First-principles data

rev-vdW-DF2//r2SCAN+rVV10 gives the reaction HfCl4 → HfCl3* + Cl* at a full inhibitor layer of aniline (bound by aniline → aniline*; 1.8 per nm²) on Pt(111) (clean surface) (in-plane cell area 1.67 nm²) (remark: not checked against measurements; the top may be a constrained point on the way into the layer) a saddle-point energy relative to the isolated reactants of -0.73 eV and a ΔE‡ shift of the TS level by the inhibitor (inhibited − uninhibited, best site on each) of 0.47 eV. ωB97M-V//ωB97X-D3(BJ) gives gas-phase fragmentation of the YHCl2⁻ anion to YCl2⁻ and atomic hydrogen (remark: not checked against measurements) a D(0 K) of 2.68 eV. r2SCAN+rVV10 predicts that ZrO2:Ge (Pca2₁, Ge on 6.25% of cation sites) (biaxially strained (+2%) (001) film, single Zr30Ge2O64 SQS, coherent polarization reversal through the tetragonal structure) (remark: not checked against measurements; the path passes a structure below both polar states) has a transition-state energy for polarization switching, relative to the initial polar state of 12.0 meV per formula unit. rev-vdW-DF2//r2SCAN+rVV10 predicts that the etch step (*Si)GeCl3 + Cl(g) → *Si• + GeCl4(g) (Cl• breaking the last Ge-Si back bond, from the Ge side) on Si(111) with a full layer of H, one on each top Si atom (1.15 nm² slab cell) (remark: not checked against measurements; its electronic state is in doubt; without the halogen atom's spin-orbit coupling) has a ΔE from separated reactants to adsorbed products, prior to desorption of -1.19 eV. DD-r2SCAN predicts that a pair made of an interstitial H atom and a substitutional Sn impurity (H_i–Sn_Ge) in α-germanium (M_tot = 0 μ_B at q = +1, M_tot = 1 μ_B at q = 0, metastable state at q = +1) (remark: one charge is never the lowest (negative U); the pair isn't bound at some charges; one charge would lose its carrier to a band; the carrier changes its orbital on the way; from an extrapolated curve; such barriers missed their lab check, and real ones can be far lower) has a classical e⁻ capture barrier (CCD curve crossing, q_initial = +1) of 1.99 eV. transition-state theory on optB88-vdW//r2SCAN+rVV10 gives tricarbonyl(2,3-dimethylbutadiene)ruthenium adsorbed on a full inhibitor layer of ethanol (bound by EtOH → C2H5O* + ½ H2; 6.7 per nm²) on pristine TiN(100) (in-plane cell area 1.78 nm²) (remark: not checked against measurements; with estimated vibrations) a log10 of the rate constant for non-dissociative desorption in s⁻¹ at 150 °C of 12.8. r2SCAN+rVV10 predicts that Pt(MeCp)Me3 adsorbed on Si0.5Ge0.5(100)-(2×1), with one H on each dimer atom (coverage 0.82 per nm², intact) (remark: one random arrangement of the alloy) has an adsorbate charge state from Bader charge analysis (net charge, electron gain negative) of -0.01 e and an adsorption-induced vacuum level shift of -0.22 eV. RPBE//rev-vdW-DF2 gives the reaction CH2NC(CH3)NC* + O* → CHNC(CH3)NC* + OH* on Ir(111) (remark: not checked against measurements) a ΔrE for separately adsorbed species of 0.09 eV. r2SCAN+rVV10 predicts that the VN(110)/wz-AlN(0001)/VN(110) stack in short circuit (8 cation layers, rock-salt VN strained to match the film, abrupt interfaces, single domain, layers numbered along the polarization direction) (remark: not checked against measurements; the electrode is strained by up to 7.3%; an electrode reconstructed) has an out-of-plane polar off-centering of cations relative to anions in cation plane 1 of 0.58 Å, an out-of-plane polar off-centering of cations relative to anions in cation plane 2 of 0.57 Å, an out-of-plane polar off-centering of cations relative to anions in cation plane 3 of 0.58 Å, an out-of-plane polar off-centering of cations relative to anions in cation plane 4 of 0.58 Å, an out-of-plane polar off-centering of cations relative to anions in cation plane 5 of 0.58 Å and an out-of-plane polar off-centering of cations relative to anions in cation plane 6 of 0.58 Å. HSE06 on r2SCAN+rVV10 geometries gives HfO2 with the monoclinic P21/c structure, Ba acceptors on 3.12% of the cation sublattice, O-site vacancies (1.56%) providing charge compensation (on a (111) polar-phase template at 0% epitaxial strain, in its own energetically favored orientation, one Hf31BaO63 quasirandom configuration) (remark: not checked against measurements; the monoclinic phase is strongly distorted) a theoretical energy band gap (counting any defect levels) of 5.54 eV. r2SCAN+rVV10 gives gadolinium-doped Hf0.5Zr0.5O2 in the polar Pca2_1 phase, Gd on 6.25% of cation sites with compensating V_O on 1.56% of O sites ((111)-oriented film at +2% biaxial strain, single Hf15Zr15Gd2O63 special quasirandom structure) a Q_Bader(Gd), mean of 2.20 e, a Q_Bader(Hf), mean of 2.73 e, a Q_Bader(Zr), mean of 2.69 e and a Q_Bader(O), mean of -1.36 e. LDA gives NaCl-type GaN with Zr on 18.8% of cation sites, compensated by 6.25% cation-site vacancies (0 GPa, Ga36Zr9N48 quasirandom supercell, single configuration) (remark: the same calculation in r2SCAN+rVV10 missed its lab check) an energy above the wurtzite phase of 404.8 meV per formula unit. HSE06-D3(BJ) on r2SCAN+rVV10 geometries predicts that an antiparallel bilayer of SnSe2 on GaSe in AbbA CbA stacking (sites lettered from the bottom, anions in capitals, strained to a common lattice) (remark: not checked against measurements; sensitive to the layer spacing, which this method didn't relax) has a relative stacking energy (AbbA BaC set to zero) of -8.82 meV per unit cell. HSE06 ΔSCF on r2SCAN+rVV10 geometries predicts that a C atom (bonded to 3 H and In; one of 2 alike) of intact adsorbed InMe3 on adsorbate-free β-Si3N4(0001) (surface concentration Γ = 0.67 nm⁻²) (remark: not checked against measurements; the surface is metastable, as it has a lower form; partly dissociated, with a bond stretched by over 18%; at best metastable, as a reacted form is lower) has a chemical shift ΔEb of the C 1s core level relative to C with 3 H and one In as bonded neighbours in an isolated In(CH3)3 molecule of 0.08 eV. HSE06 predicts that lutetium-doped Hf0.5Zr0.5O2 in the polar Pca2_1 phase, Lu on 18.8% of cation sites with compensating V_O on 4.69% of O sites (0 GPa, Hf13Zr13Lu6O61 quasirandom supercell, single configuration) (remark: not checked against measurements; the polar phase is strongly distorted) has a unit-cell dimension a of 5.246 Å, a b of 5.088 Å and a c of 5.129 Å. PBEsol gives 6-atom Ru cluster on the Ti(0001) surface (lowest-energy isomer identified, without surface reaction) (remark: the same calculation in r2SCAN+rVV10 missed its lab check; the program warned about an electronic state; the slab's magnetism may be an artefact) an energy per atom relative to the bulk metal of -0.13 eV, a cluster binding energy per atom with respect to atoms in vacuum (> 0 if bound) of 7.90 eV, an energy required to break up into separate 4- and 2-atom clusters on the surface of 0.05 eV and an energy required to break up into separate 3- and 3-atom clusters on the surface of 0.05 eV. optB88-vdW//rev-vdW-DF2 gives the reaction MoCp2* → Mo(cyclo[CCHCHCHCH])(Cp)* + H* on Mo/N-terminated β-Mo2N(001) (remark: the same calculation in rev-vdW-DF2 missed its lab check) an activation energy from the adsorbed reactant of 0.29 eV. B2GP-PLYP-D3(BJ)//ωB97X-D3(BJ) gives the gas-phase dissociative ionization e⁻ + MePO3H2 → CH2P(O)(OH)2 + H⁺ + 2 e⁻ (parent molecule: methylphosphonic acid) (remark: not checked against measurements) a thermodynamic energy threshold E_thr at 0 K of 17.91 eV. RPBE//r2SCAN+rVV10 gives the etch step *Sr + *OH + HF(g) + H2O(g) → *Sr-F + H2O(g) + H2O(g) (HF turning OH into H2O, with H2O as the proton's relay, with its F going to Sr) on hydroxylated tetragonal SrTiO3(001), SrO-ended, with 3.3 OH that bridge two Sr and 3.3 lattice OH per nm² (1.21 nm² slab cell) (remark: not checked against measurements; a higher saddle may lie on the way; the saddle covers only a later part of the step; the saddle covers only part of the step; the saddle may be that of another motion; the surface is metastable, as it has a lower form) an energy barrier of the back reaction from the adsorbed products of -0.03 eV. LDA predicts that wurtzite GaN with Sc on 50% of the cation sites, with the dopants filling adjacent basal planes in turn (stress-free, Ga24Sc24N48 cell, uniform polarization reversal through the layered hexagonal structure) (remark: the same calculation in r2SCAN+rVV10 missed its lab check; real films switch at far lower fields) has a forward intrinsic coercive field (maximum-slope estimate from the switching path) of 13.7 MV/cm and an ideal coercive field from the steepest point of the switching energy profile, backward of 13.7 MV/cm. r2SCAN predicts that the silicon vacancy defect on the (021) surface (Si termination) of C49-structured TiSi2 (bulk-truncated surface) (remark: this method missed its lab check on pure metals' adatoms; another, rearranged cut of this plane is lower; this ideal face wouldn't be stable in equilibrium) has an Em (∥ [100]) of 1.22 eV, an E_f + Em, diffusion ∥ [100], stoichiometric, 300 °C of 1.57 eV, a hopping barrier along [100] measured from the deepest metastable state on the hop path of 0.97 eV, a migration barrier perpendicular to [100] of 1.45 eV and an E_f + Em, diffusion ⊥ [100], stoichiometric, 300 °C of 1.79 eV. LAK predicts that La2Au [Pnma] (relaxed using the r2SCAN functional, b the shortest axis and c the longest) has a mean Fermi velocity vF of 3.47 ×10⁵ m/s. r2SCAN on r2SCAN+rVV10 geometries gives a Cl atom (bonded to 3 W of the surface) of reacted MoO2Cl2 (split into ClMoO2 (on W) and Cl (on W)) on bare W(110) slab (surface concentration Γ = 0.88 nm⁻²) (remark: other products may be lower) a net Bader charge of the chlorine atom in the ground state of -0.64 e, a Bader charge on core-ionised Cl, counting the hole's positive charge of -0.12 e and an increase in the adsorbate's Bader electron population with the core hole (an overestimate of the charge transfer) of 0.56. scalar-relativistic CCSD(T) gives an isolated pair of neutral Br and Sr atoms (lowest electronic state found, classical scattering by the repulsive part of the potential, by centre-of-mass energy) (remark: not checked against measurements) an elastic momentum-transfer cross section Qm at 100 eV of 5.03 Å², an elastic momentum-transfer cross section Qm at 300 eV of 2.96 Å², an elastic momentum-transfer cross section Qm at 1000 eV of 1.52 Å² and an elastic momentum-transfer cross section Qm at 3000 eV of 0.800 Å².